Rh<sub>2</sub>Al<sub>3</sub> (space group I4/mmm)
functional: HSE06 hybrid DFT
theoretical energy band gap: 0.00 eV